According to GGA-PBE, Al₃InO₆ (R3) has a mh* (harmonic average over directions) of 2.188 mₑ.